zinc-blende gallium monoarsenide, Sn<sub>As</sub> center, charge 0, spin 1/2, about C1 symmetry, nucleus: As with 4 Ga at 2.45 to 2.47 Å, 4.05 Å from the atom with the most spin / HSE06 (remark: probably depends on the cell's size; sensitive to the k-mesh; the isotropic part lacks core polarization; in a test radical the isotropic part was over 25% off the all-electron value) / ⁷⁵As hyperfine principal component A<sub>1</sub> (ordered by increasing magnitude) -5.43 MHz / ⁷⁵As hyperfine principal component A<sub>2</sub> (ordered by magnitude) -7.87 MHz / ⁷⁵As principal hyperfine coupling constant of largest magnitude 58.6 MHz